Al4Te3S in P63mc by r2SCAN+rVV10 => total magnetic moment per atom 0.0 Bohr magnetons per atom
Al1 C2 Si1 V4 in P-6m2, no. 187 by r2SCAN => total magnetic moment per atom 0.0 Bohr magnetons per atom
BaThN2 in P63/mmc by r2SCAN => total magnetic moment per atom 0.0 Bohr magnetons per atom
Cd1 Se3 Zn2 in Imm2, no. 44 by r2SCAN+rVV10 => total magnetic moment per atom 0.0 Bohr magnetons per atom
K4 O6 Os1 in R-3c, no. 167 by r2SCAN => total magnetic moment per atom 0.0 Bohr magnetons per atom
La2 Ni1 Zn1 in P21/m, no. 11 by r2SCAN+rVV10 => total magnetic moment per atom 0.0 Bohr magnetons per atom
La4B2N5 in C2/m by optB86b-vdW => total magnetic moment per atom 0.0 Bohr magnetons per atom
La2SnS5 in Pbam by r2SCAN+rVV10 => total magnetic moment per atom 0.0 Bohr magnetons per atom
1T-zirconium(IV) sulfide by optB86b-vdW => total magnetic moment per atom 0.0 Bohr magnetons per atom
Ge2 Pd13 in P-1, no. 2 by r2SCAN+rVV10 => total magnetic moment per atom 0.0 Bohr magnetons per atom
Ge1 Li1 Mg1 in F-43m, no. 216 by r2SCAN => total magnetic moment per atom 0.0 Bohr magnetons per atom
Al1 Cd1 Sb1 Te1 in Pca21, no. 29 by HSE06 => total magnetic moment per atom 0.0 Bohr magnetons per atom
Hf2AlN MAX phase by PBEsol => total magnetic moment per atom 0.0 Bohr magnetons per atom
Se1 Te1 Zr1 in P3m1, no. 156 by HSE06+D3 => total magnetic moment per atom 0.0 Bohr magnetons per atom
Mg2 Pa1 Rh3 in Cmmm, no. 65 by r2SCAN => total magnetic moment per atom 0.0 Bohr magnetons per atom
Cu2 S2 Si1 Te2 Zn1 in Fmm2, no. 42 by r2SCAN => total magnetic moment per atom 0.0 Bohr magnetons per atom
As2 Ge1 Se4 in R-3m, no. 166 by vdW-DF-cx => total magnetic moment per atom 0.0 Bohr magnetons per atom
Ag1 O12 V4 Zn3 in R-3, no. 148 by r2SCAN+U (remark: the magnetic order is undecided) => total magnetic moment per atom 0.1 Bohr magnetons per atom
O4 Pt1 V1 in I41md, no. 109 by r2SCAN => total magnetic moment per atom 0.0 Bohr magnetons per atom
Ti2Pt in I4/mmm by r2SCAN => total magnetic moment per atom 0.0 Bohr magnetons per atom
Ca2 Ni3 O8 in C2/m, no. 12 by r2SCAN+U => total magnetic moment per atom 0.0 Bohr magnetons per atom
Ba3 Mn1 O24 Sr5 Ti7 in Cm, no. 8 by r2SCAN+U => total magnetic moment per atom 0.0 Bohr magnetons per atom
B2 ZrRu by r2SCAN => total magnetic moment per atom 0.0 Bohr magnetons per atom
Li2 Mn1 S4 Si1 in I-4, no. 82 by r2SCAN => total magnetic moment per atom 0.0 Bohr magnetons per atom
Ag1 Cu1 Se3 in C2/c, no. 15 by r2SCAN => total magnetic moment per atom 0.0 Bohr magnetons per atom
SrMg2N2 in P-3m1 by optB86b-vdW => total magnetic moment per atom 0.0 Bohr magnetons per atom
P3 Rb1 Zn4 in P4/mmm, no. 123 by r2SCAN+rVV10 => total magnetic moment per atom 0.0 Bohr magnetons per atom
Al3 Mg1 Na1 in I-4m2, no. 119 by r2SCAN => total magnetic moment per atom 0.0 Bohr magnetons per atom
beta-lead tellurite by r2SCAN+rVV10 => total magnetic moment per atom 0.0 Bohr magnetons per atom
As3 In5 Se3 in Cm, no. 8 by r2SCAN+rVV10 => total magnetic moment per atom 0.0 Bohr magnetons per atom
Sr1 Zn1 in Pnma, no. 62 by r2SCAN+rVV10 (remark: the magnetic order is undecided) => total magnetic moment per atom 0.1 Bohr magnetons per atom
YAuSb in P63/mmc by r2SCAN => total magnetic moment per atom 0.0 Bohr magnetons per atom